{"compound": "CaDyLuTa2WN6", "space_group": "C222_1", "method": "r²SCAN", "crystal density [g/cc]": 12.01, "energy relative to competing phases [meV atom⁻¹]": 33}
{"compound": "Cs3InAs2", "space_group": "Pbca", "method": "r2SCAN+rVV10", "crystal density [g/cc]": 4.46, "energy relative to competing phases [meV atom⁻¹]": 27, "energy of cohesion [eV atom⁻¹]": 2.45}
{"compound": "Be2Si8C9", "space_group": "P3m1", "method": "r²SCAN", "crystal density [g/cc]": 3.10, "energy relative to competing phases [meV atom⁻¹]": 74, "energy of cohesion [eV atom⁻¹]": 6.20}
{"compound": "Ti3ON3", "space_group": "I-43m", "method": "r²SCAN", "crystal density [g/cc]": 4.49, "energy relative to competing phases [meV atom⁻¹]": 58, "energy of cohesion [eV atom⁻¹]": 6.54, "density of states at the Fermi energy [per eV per atom]": 0.20}